* monoclinic ordered WS0.25Se1.75 (space group Cm, monoclinic), uniaxial strain ε = +3% along [100]: PBE+D3(BJ) lattice constant a 26.86 Å, lattice constant b 3.261 Å, lattice constant c 5.648 Å, density 9.108 g/cm³, mean distance to the nearest neighbour 2.505 Å, shortest distance from Se to its first shell of neighbours 2.533 Å